Simulation summary

Calculations on an O atom (of a hydroxyl; neighbours Ga at 1.84 Å (which has 4 O), In at 2.13 Å (5 O); H at 1.055 Å; 1.05 Å from the defect) at an O vacancy holding two H (charge +2; as one H on metal and a hydroxyl; the missing O was bonded to 3 In; nearest metals In at 2.0 Å, In at 2.1 Å, In at 2.3 Å, Zn at 3.1 Å and In at 3.2 Å) in InGaZnO4 (amorphous) with r²SCAN (remark: not checked against measurements; a learned potential made the glass; without the cell's charged background, about 0.2 eV higher per unit of positive charge; with the core hole its sign may differ) yield an O 1s BE shift (initial state only) vs. mean O BE of the defect-free film of 0.59 eV and an initial-state O 1s core-level shift (CLS) from the same atom's binding energy in the pristine structure of 1.07 eV.
With RPBE-D3//r²SCAN+rVV10, we obtain for Zr(NMe2)4 adsorbed on amorphous SiO2 with 4.1 OH per nm² (coverage 0.69 per nm², intact) (remark: the same calculation in r2SCAN+rVV10 missed its lab check; one small patch, and a learned potential made the glass; the surface is metastable, as it has a lower form; at best metastable, as a reacted form is lower in r2SCAN+rVV10) an adsorption energy (negative if bound) of -0.69 eV.
With RPBE//r²SCAN+rVV10, we obtain for the reaction O-H* + Hf(NMe2)4 → O-Hf(NMe2)3* + HNMe2 (first ligand exchange) on hydroxylated monoclinic HfO2(001) surface with a bridging OH density of 7.6 nm⁻² (1.06 nm² supercell) (remark: not checked against measurements) a binding energy before reaction (negative if bound) of 1.60 eV, a reaction energy after desorption of the gaseous product, relative to the separated reactants of 0.05 eV, a reaction energy for the lowest-energy site found, between separated reactants and separated products of -0.45 eV, an energy of the adsorbed products relative to the separated reactants, before desorption of 0.96 eV and an energy of desorption of the gaseous product of -0.92 eV.
With vdW-DF2, we obtain for AlMe2(OiPr) adsorbed on Ru(0001), with a quarter layer of O in hcp hollows (2×2) (not dissociated, surface concentration 0.99E14 cm-2) (remark: not checked against measurements; counts from the monomer, though the vapour can be largely dimers) an adsorption energy (negative if bound) of -1.87 eV.
Calculations on the dissociative attachment process e + CoF(CO)3 → F⁻ + Co(CO)3 in the gas phase with r²SCAN-D4//ωB97X-D3(BJ) (remark: not checked against measurements; a ground state's spin is unsure) yield a thermochemical threshold at 0 K of 0.85 eV.
Calculations on the aqueous [Cr(C5H7O2)(H2O)4]²⁺ ion (octahedral, quartet, ligand bound by 2 carbonyl O; ligand, in any protonation state: acetylacetonate) with ωB97M-V/SMD//B3LYP-D4 with no outer waters yield an intrinsic atomic orbital (IAO) charge of the Cr atom of 1.56 e, an intrinsic atomic orbital charge on the acetylacetonate ligand of -0.34 e, a ⟨q_IAO⟩ of the H₂O ligands of 0.19 e, a most positive H atomic charge (IAO) of 0.450 e and a spin population on Cr of 2.93.
With transition-state theory on rev-vdW-DF2//r²SCAN+rVV10, we obtain for MoO2Cl2 adsorbed on a full inhibitor layer of ethanol (bound by EtOH + OH* → C2H5O* + H2O; 4.5 per nm²) on hydroxylated m-ZrO2(-111) surface (4.5 bridging OH/nm²) (cell footprint 1.33 nm², gas pressure set to 10 Pa) (remark: not checked against measurements; with estimated vibrations) a log10(θ) at adsorption-desorption equilibrium for the intact molecule, 400 °C, reactions ignored of -4.2.
With PBEsol on rescaled r²SCAN geometries, we obtain for the substitutional Ru-Ru pair on Cu sites in cubic Cu in Fm-3m (periodic simulation cell of 108 sites) (remark: the same calculation in r2SCAN missed its lab check on indium's pairs in Cu and Ag; the interaction reaches far, so further shells and periodic images may matter) a binding energy of the lowest-energy configuration found (positive = attractive) of 0.318 eV.
Calculations on an N atom (in C2H6N; bonded to 2 C, and to 2 Mo of the surface) of reacted HfCp(NMe2)3 (split into C9H17HfN2 (on Mo and O) and C2H6N (on Mo)) on Mo(110), with half a layer of O in threefold hollows (2×1) (coverage 0.89 per nm²) with r²SCAN on r²SCAN+rVV10 geometries (remark: other products may be lower) yield a net Bader charge of the nitrogen atom in the ground state of -1.19 e, a final-state Bader charge of N, including the core-hole charge of -1.18 e and an adsorbate's uptake of Bader electrons in response to core ionisation (overstates the charge transfer) of 0.62.
Calculations on an O atom (bonded to 1 In and 3 Zn at 1.84 to 2.21 Å) in non-crystalline In–Ga–Zn oxide with [In]:[Ga]:[Zn] = 5:1:3 (no defects, quench #1) with r²SCAN with semicore states (remark: such values missed their lab check; a learned potential made the glass) yield a ¹⁷O quadrupole coupling constant (C_Q) of -2.43 MHz.
Calculations on an ordered monolayer of the sulfonic acid C12H26O3S (R-SO3H → RSO3* + H*, R = dodecyl, H* on a surface anion) on pristine (0001) face of the α polymorph of Al2O3 (surface density 2.56 molecules per nm², 1 in each cell) with rev-vdW-DF2 (remark: this kind of calculation missed its lab check) yield a molecular layer thickness, taken as the vertical distance from the uncoated surface's top atom to the layer's top atom, H not counted of 10.2 Å.
Calculations on halite-type AlN with scandium replacing 41.7% of the host cations (cell and ions relaxed to zero stress, single Al28Sc20N48 SQS cell) with HSE06 on r²SCAN+rVV10 geometries (remark: not checked against measurements) yield a ΔE_v relative to wurtzite (anion alignment) of 1.13 eV and a CBM offset from the wurtzite phase with alignment at the anions of -1.09 eV.
Calculations on Ge diffusion by exchange with a vacancy in orthorhombic TiSi2 in Fddd (replacing silicon, with a silicon-site vacancy as its partner, axes labelled in order of increasing length a, b, c) with r²SCAN (remark: not checked against measurements) yield a solute–vacancy binding energy (positive = attractive) of 0.15 eV.
With r²SCAN+rVV10, we obtain for the reaction SiHCl3 → SiHCl2* + Cl* (opening one of the surface's Si-Si bonds) on H-terminated Si(100)-(2×1), one H per surface dimer atom (surface cell area 1.18 nm²) (remark: not checked against measurements) a reaction energy before product desorption, relative to the separated reactants of 0.01 eV.